DFT results

A Pt_{Ga} center in ZB AsGa (global-minimum configuration found for each charge state) was studied in hybrid DFT (HSE06) (remark: the spin is unsure; it may have changed its form), where its transition level above the valence band top at +1% strain under uniaxial stress along [110] in the most favourable orientation (+1/0) equals 0.245 eV.
An N atom (bonded to 3 Si at 1.74 to 1.87 Å; 3.5 Å from the defect's centre; 3.7 Å into the amorphous Si3N4 from the interface at the Ga face (0001) of GaN) at an N vacancy (charge -1; 5.3 Å into the amorphous Si3N4 from the interface at the N face (000-1) of GaN) in a stack of Si3N4 on polar GaN surfaces was studied in HSE06 ΔSCF (remark: atoms' shifts narrowly missed their lab check; one small model of the interface), where its core-level N 1s binding-energy shift (relative to the same atom without the defect) equals -0.35 eV.
Within hybrid DFT (HSE06), the La_{Al}-Zr_{Al} associate in alpha-Al2O3 (charge -1, spin 1, about C1 symmetry, nucleus: O with 3 Al at 1.82 to 2.02 Å and 1 La at 2.42 Å, 3.35 Å from the atom with the most spin) is found to have a net p spin on the atom (in its PAW sphere) of 0.011 electrons.
An O atom (neighbours Ga at 1.87 Å (which has 4 O), Zn at 2.08 Å (4 O), In at 2.18 Å (6 O), In at 2.40 Å (6 O); 2.6 Å from the defect) at an O vacancy (charge +2; the missing O was bonded to 1 In and 2 Ga; nearest metals In at 2.4 Å, Ga at 2.4 Å, Zn at 2.7 Å, Zn at 2.8 Å and Zn at 3.0 Å) in amorphous In-Ga-Zn oxide (In:Ga:Zn = 1:2:1) (1 eV broadening, energy scale calibrated to ZnO's measured peak) was studied in LAK with a full core hole on r2SCAN geometries (remark: not checked against measurements; a learned potential made the glass), where its peak cross-section of the O K-edge absorption (1st of 2 peaks) equals 1.18 Mb and its peak cross-section of the O K-edge absorption (2nd of 2 peaks) equals 0.88 Mb.
Within RPBE//rev-vdW-DF2, SiClF2 adsorbed on Ti5Si3(0001) exposing both Si and Ti atoms (remark: the same calculation in rev-vdW-DF2 missed its lab check; the program warned about an electronic state) is found to have a formation energy (against HF(g), SiH4(g), HCl(g) and H2(g)) of -4.13 eV.
Within hybrid DFT (HSE06), tetragonal (P42/nmc) ZrO2 with Se on 3.12% of the anion sites (stress-free, Zr32O62Se2 cell) (remark: not checked against measurements; the tetragonal cell is distorted, and is tetragonal only on average) is found to have a theoretical band gap (counting any defect levels) of 3.5 eV.
An In atom (with a share of the trapped electrons; neighbours O at 2.12, 2.13, 2.14 and 2.24 Å; nearest metal Zn at 2.66 Å; 3.12 Å from the defect) at interstitial H (charge -1; as a hydroxyl; nearest metals In at 2.5 Å, In at 2.7 Å, In at 2.8 Å, In at 2.8 Å and In at 3.1 Å) in amorphous ternary oxide containing indium and zinc in a mole ratio of 1 to 1 was studied in LAK ΔSCF on r2SCAN geometries (remark: not checked against measurements; a learned potential made the glass; it may ionize in a larger cell; metals trap two of the electrons, and in HSE06 such forms are almost never as stable as charge +1; without the cell's charged background, about 0.2 eV higher per unit of positive charge), where its core-level In 3d binding-energy shift (relative to its element's mean in the defect-free film) equals -0.82 eV.
Within DFT (r2SCAN), an O atom (neighbours Zn at 1.87 Å (which has 3 O), Zn at 2.02 Å (4 O), Zn at 2.08 Å (4 O), In at 2.26 Å (5 O); 1.49 Å from the defect) at an O vacancy (charge +2; the missing O was bonded to 1 In and 3 Zn; nearest metals Zn at 2.1 Å, Zn at 2.1 Å, In at 2.5 Å, Zn at 2.8 Å and In at 3.3 Å) in amorphous ternary oxide containing indium and zinc in a mole ratio of 1 to 3 (remark: such values missed their lab check; a learned potential made the glass; the sign means little, as η is near 1) is found to have a quadrupole coupling C_Q of ¹⁷O of -1.38 MHz and a field-gradient asymmetry η of 0.75.
Within r2SCAN+rVV10 in VASP, Si2H6 on bare La2O3(0001) in its hexagonal polymorph (adsorbed without dissociation, 0.83/nm²) (remark: not checked against measurements; at best metastable, as a reacted form is lower in r2SCAN+rVV10) is found to have an adsorption energy (negative if bound) of -0.70 eV.
interstitial O near the interface of Al2O3 on cation-terminated In0.5Ga0.5As(001) (5.8 Å into the amorphous Al2O3 from interface 1, the upper cation-terminated (001) face of In0.5Ga0.5As against Al2O3, bonded to 2 Al + 1 O at charge 0, bonded to 3 Al at charge -2, Fermi level at the VBM of In0.5Ga0.5As, against O2 molecules) was studied in hybrid DFT (HSE06) (remark: one site in one model; not checked against measurements), where its formation energy (charge 0) equals 1.19 eV.
Within r2SCAN with HSE06 band edges, interstitial B in MgZn7Se8 (F-43m) (an ordered alloy) (remark: a lower state may be missing; the guest may have taken a host atom's site) is found to have a highest stable charge of 3 e.
An In_{C} center in MoC (molybdenum carbide) (P-6m2) (rich limits from the elemental reference phases or the onset of spontaneous vacancy formation, neglecting secondary compound phases) was studied in DFT (r2SCAN) (remark: not checked against measurements), where its solution energy (Mo-rich, In from bulk In) equals 8.92 eV and its solution energy (C-rich, In from bulk In) equals 9.35 eV.
Within r2SCAN+rVV10//rev-vdW-DF2, the reaction Si2H6* → SiH3SiH2* + H* on Rh(111) precovered with 1.3 hfac per nm² (1.57 nm² cell, hfac: hexafluoroacetylacetonate) (remark: not checked against measurements; it may split as it lands; the slab's lower magnetic state isn't used) is found to have a reaction energy (each species adsorbed separately) of -3.44 eV.
The ligand transfer F* + SiCl3(CH3) → Cl* + SiFCl2(CH3), which hands Cl to a top Hf atom (originally bonded to 5 F and 1 O) on amorphous HfO2 (6.7 F nm⁻²) (1.19 nm² supercell) was studied in rev-vdW-DF2//r2SCAN+rVV10 (remark: r2SCAN+rVV10 missed its lab check on barriers; one patch of a glass that a learned potential made; the barrier may be largely the molecule's release from another site; the surface is metastable, as it has a lower form), where its activation barrier (from the adsorbed state) equals 0.84 eV, its transition-state energy (relative to the separated reactants) equals 0.25 eV, its reverse barrier (from the adsorbed products) equals 0.75 eV and its overall barrier (largest rise from any state to a later one, desorption included) equals 0.84 eV.
anatase TiO2 co-doped with 1 Mg and 1 W on Ti sites per 16 formula units (lowest-energy ordering found, stress-free Pmm2 structure, ideal anatase setting with a ≤ b) was studied in DFT-PBEsol (remark: not checked against measurements), where its lattice constant a equals 3.780 Å, its lattice constant b equals 3.784 Å, its lattice constant c equals 9.588 Å and its volume per formula unit equals 34.29 Å³.
a freestanding (100)-oriented antipolar Pbca Hf0.5Zr0.5O2 thin film with a thickness of 6 cation layers (indexed using lattice parameters 10.0, 5.2 and 5.1 Å, alternating planes of hafnium and zirconium, uptake of 3 H2O per 27 Å² cell on each face) was studied in r2SCAN+rVV10 (remark: not checked against measurements), where its change from the bulk in the spacing between cation layers 1 and 2 (counted from the surface, mean of both faces) equals -0.5 %, its change from the bulk in the spacing between cation layers 2 and 3 (counted from the surface, mean of both faces) equals -0.1 % and its change from the bulk in the spacing between cation layers 3 and 4 (counted from the surface, mean of both faces) equals 0.0 %.
An O atom (bonded to 2 In and 2 Zn; 2.44 Å from the defect) at interstitial H (charge -1; as a hydroxyl; nearest metals Zn at 2.6 Å, Zn at 2.6 Å, Zn at 2.6 Å, Ga at 2.7 Å and Zn at 2.7 Å) in amorphous 1:3:6 indium-gallium-zinc oxide was studied in DFT (r2SCAN) (remark: not checked against measurements; a learned potential made the glass; metals trap two of the electrons, and in HSE06 such forms are almost never as stable as charge +1; includes a lasting rearrangement of the glass; without the cell's charged background, about 0.2 eV higher per unit of positive charge; with the core hole its sign may differ), where its initial-state O 1s binding-energy shift (relative to its element's mean in the defect-free film) equals 0.16 eV and its initial-state O 1s binding-energy shift (relative to the same atom without the defect) equals 0.52 eV.
Within transition-state theory on RPBE with PBEsol's prefactor, a single Co adatom on Ru(0001) with Ga in a quarter of its top layer (remark: not checked against measurements; the added element's arrangement is assumed) is found to have a rate per path of hopping in the easiest direction (25 °C) of 2200 s⁻¹, a rate per path of hopping in the easiest direction (100 °C) of 150000 s⁻¹, a rate per path of hopping in the easiest direction (250 °C) of 1.9e+07 s⁻¹ and a rate per path of hopping in the easiest direction (400 °C) of 2.8e+08 s⁻¹.
A Pd_{Al} center in ordered In0.25Al0.75P (P-43m) (ordered phase of the alloy) was studied in hybrid DFT (HSE06), where its zero phonon line (electron capture at charge 0) equals 1.37 eV, its relaxation energy (electron capture at charge 0) equals 0.23 eV, its mean phonon energy (electron capture at charge 0) equals 34 meV, its lower bound on the Huang Rhys factor (electron capture at charge 0) equals 6.8, its classical barrier to nonradiative capture (electron capture at charge 0) equals 1.44 eV and its emission peak if radiative (electron capture at charge 0) equals 1.14 eV.
Within DFT-PBEsol, the band of the twist of SiH2 bonded to I and N (mixed with the bend of NH bonded to two Si; one mode per cell) at the reacting site after the step N-H* + SiH2I2 → N-SiH2I* + HI on β-phase Si3N4 (0001) surface with areal densities of 6.0 NH2/nm² and 6.0 NH/nm² (1.5 nm² surface cell) (remark: not checked against measurements; the product may have lower forms; rough, from few k-points) is found to have an infrared intensity (per cell, summed over both in-plane directions) of 150 km/mol.
Randomly placed In atoms on Mo sites in Mo (Im-3m) (3.0 per 100 lattice sites, atoms at rest, averaged over directions) was studied in PBEsol + Kubo-Greenwood, where its residual resistivity equals 21.3 μΩ cm and its residual resistivity per defect concentration equals 7.1 μΩ cm per % of sites.
Within rev-vdW-DF2, the band of the skeletal bend at Ti bonded to three Ir and three N (one mode per cell) at the reacting site after the step Ti(NMe2)4 → Ti(NMe2)3* + NMe2* on uncovered (111) face of iridium (1.0 nm² surface cell) (remark: not checked against measurements; the product may have lower forms) is found to have an infrared intensity (per cell, field normal to the surface) of 0.6 km/mol.
Within DFT (r2SCAN), an O vacancy with added S near the interface of amorphous HfO2 on amorphous In2O3 (5.4 Å into the amorphous HfO2 from interface 1) (remark: one site in one model; one charge is only metastable; the defect moves or rebonds away from this site; includes a wider rearrangement of the stack; an unsure charge correction; its depth differs with its charge; the same calculation in HSE06 missed its lab check) is found to have a transition level above valence band of amorphous In2O3 (+6/0) of 1.30 eV and a transition level above valence band of amorphous In2O3 (+4/+3) of 1.88 eV.
Vacancy-mediated Sn diffusion in Ru-Al compound Ru2Al3 (I4/mmm) (on the Al sublattice, in a pair with one Al vacancy) was studied in DFT (r2SCAN) (remark: not checked against measurements; an upper bound; activation energies built on it missed their lab check), where its migration barrier (within the (001) plane) equals 1.69 eV, its upper bound on the migration barrier (in all three dimensions) equals 4.08 eV and its top of the highest hop in which the guest moves (above the lowest guest-vacancy pair) equals 1.16 eV.